First-principles data

Within DFT-PBEsol, Au2Ni3AgIn2 (space group C222) is found to have a mean distance from Ni to its 12 nearest neighbours of 2.771 Å. Within DFT-r2SCAN, orthorhombic Ti2Ni5Pd (space group C222, #21) is found to have a mean distance from Ni to its 12 nearest neighbours of 2.572 Å.